Simulation summary

Ag3AuHf2 [P4mm] by DFT (PBEsol) => lowest optical phonon at the zone centre (negative if imaginary) 71.77 cm⁻¹
BiLaO2I2 [P4mm] by rVV10 (remark: without LO-TO splitting) => top optical phonon 423 cm-1
Ca3BAsO3 [P63/mmc] by BLYP => volume 17.8 Å³/atom
AuLaO2 [P63/mmc] by TPSSh => calculated band gap 3.37 eV
Ga3NPAs [P3m1] by HSE06 hybrid DFT => density of states within about 0.2 eV of the Fermi level 0.053 states/eV per atom
rhombohedral WS2, under uniaxial strain of -2.4% in the [1-100] direction by HSE06+D3 => calculated band gap 1.76 eV; vs experiment: unstrained WS2 (3R, R3m): optical gap 2.07 eV
Li2SiSe3 [Cc] by r2SCAN meta-GGA => volume 22.9 Å³/atom
TaCoCuAl [F-43m] by r2SCAN meta-GGA => volume 13.2 Å³/atom
TiSrO3 [R-3], +3% isotropic strain within the (10-10) plane by vdW-DF-cx => energy relative to the unstrained cell 14.40 meV/atom, mean in-plane stress, positive in tension 5.668 GPa
NbZr3N4 [Pm-3m] by DFT (PBEsol) => bulk modulus 284 GPa
NiAlAs [F-43m] by PET-OMat-S (machine-learned potential) => lowest optical phonon at the zone centre (negative if imaginary) 192.2 cm⁻¹
B2PN [P-4m2] by HSE06 hybrid DFT => energy of formation -0.34 eV/atom